Q: What does r2SCAN give for tetragonal Pt12Zn3Ga [P4/mmm, no. 123]?
A: The wavelength of the dip in reflectivity is 660 nm and the dip reflectance is 58 %.

Q: What does r2SCAN give for orthorhombic PtAu2Zn6 [Fmmm, no. 69]?
A: The wavelength of the dip in reflectivity is 430 nm and the dip reflectance is 52 %.

Task: estimate the r2SCAN result for tetragonal ordered Ta0.375Nb0.625 [P4/mmm, no. 123].
Answer: wavelength of the dip in reflectivity 580 nm and dip reflectance 46 %

Q: What does r2SCAN give for hexagonal YRh3Ga2 [P6/mmm, no. 191]?
A: The wavelength of the dip in reflectivity is 430 nm and the dip reflectance is 43 %.

Task: estimate the r2SCAN result for tetragonal Hf5AlPb2 [I4/mcm, no. 140].
Answer: wavelength of the dip in reflectivity 530 nm and dip reflectance 42 %

Task: estimate the r²SCAN+rVV10 result for hexagonal Ba2NiAuAs2 [P-6m2, no. 187].
Answer: wavelength of the dip in reflectivity 410 nm and dip reflectance 28 %

Q: What does r²SCAN+rVV10 give for rhombohedral Ba2Pd2Ga [R-3m, no. 166]?
A: The wavelength of the dip in reflectivity is 580 nm and the dip reflectance is 38 %.

Q: What does r2SCAN give for cubic Ba4Pd3 [I-43d, no. 220]?
A: The wavelength of the dip in reflectivity is 530 nm and the dip reflectance is 34 %.

Task: estimate the r2SCAN result for monoclinic Ca2Ni2Al [C2/c, no. 15].
Answer: wavelength of the dip in reflectivity 430 nm and dip reflectance 50 %

Task: estimate the r2SCAN result for Fe6RhSi [P4/mmm].
Answer: wavelength of the dip in reflectivity 400 nm and dip reflectance 51 %

Task: estimate the r2SCAN result for ScRu2In [Fm-3m].
Answer: wavelength of the dip in reflectivity 490 nm and dip reflectance 30 %

Q: What does r2SCAN give for hexagonal CaPt [P6_3/mmc, no. 194]?
A: The wavelength of the dip in reflectivity is 510 nm and the dip reflectance is 27 %.

Task: estimate the r2SCAN result for tetragonal Ca2Pd3GaGe4 [P-4m2, no. 115].
Answer: wavelength of the dip in reflectivity 470 nm and dip reflectance 40 %

Q: What does r2SCAN give for tetragonal Ba2MgAu [P4/mmm, no. 123]?
A: The wavelength of the dip in reflectivity is 650 nm and the dip reflectance is 41 %.

Q: What does r2SCAN give for orthorhombic TiAu2Zn2 [Cmcm, no. 63]?
A: The wavelength of the dip in reflectivity is 410 nm and the dip reflectance is 46 %.

Q: What does r2SCAN give for hexagonal YMg3Cu2 [P6_3/mmc, no. 194]?
A: The wavelength of the dip in reflectivity is 520 nm and the dip reflectance is 52 %.

Q: What does r2SCAN give for cubic CaScZn4 [F-43m, no. 216]?
A: The wavelength of the dip in reflectivity is 430 nm and the dip reflectance is 28 %.

Q: What does r2SCAN give for Chevrel phase HoMo6Se8?
A: The wavelength of the dip in reflectivity is 400 nm and the dip reflectance is 41 %.

Q: What does r2SCAN give for hexagonal Y3Ag3Ge2Si [P-62m, no. 189]?
A: The wavelength of the dip in reflectivity is 480 nm and the dip reflectance is 46 %.

Task: estimate the r2SCAN result for tetragonal ScTi2Ta [P4/mmm, no. 123].
Answer: wavelength of the dip in reflectivity 410 nm and dip reflectance 46 %

Task: estimate the r2SCAN result for cubic NbCoCuAl [F-43m, no. 216].
Answer: wavelength of the dip in reflectivity 390 nm and dip reflectance 47 %

Task: estimate the r2SCAN result for tetragonal Ca2Cu4Si3P [P4mm, no. 99].
Answer: wavelength of the dip in reflectivity 520 nm and dip reflectance 38 %

Task: estimate the r2SCAN result for tetragonal LaAu2GaAl4 [P4/nmm, no. 129].
Answer: wavelength of the dip in reflectivity 690 nm and dip reflectance 46 %

Q: What does r2SCAN give for tetragonal Ta3Pd2 [I4/mmm, no. 139]?
A: The wavelength of the dip in reflectivity is 480 nm and the dip reflectance is 50 %.